| compound | space group | case | method | remark | O 1s core-level shift relative to the same site in the perfect crystal [eV] | ΔEB(O 1s) relative to the perfect-crystal O site average [eV] | initial-state O 1s binding-energy shift with respect to the corresponding site in the pristine crystal [eV] | screening contribution to the O 1s binding-energy shift with respect to the corresponding site in the pristine crystal [eV] |
|---|---|---|---|---|---|---|---|---|
| InGaZnO4 (indium gallium zinc oxide) | P2/m | missing O atom next to a substitutional Li impurity at the Zn site (VO–LiZn), Ga and Zn ordered in rows, charge -1, on the O site with 1 Zn at 1.98 Å and 3 In at 2.15 to 2.17 Å, atom: O with 2 Ga at 1.86 to 2.10 Å, 1 Li at 1.92 Å and 1 Zn at 1.95 Å, 1.9 Å from the defect | r²SCAN ΔSCF | such values missed their lab check | -0.69 | -0.62 | -0.74 | 0.05 |